DFT results

According to DFT-PBE, PbGe3TeSe3 [Cm] has a ΔHf of -0.22 eV per atom.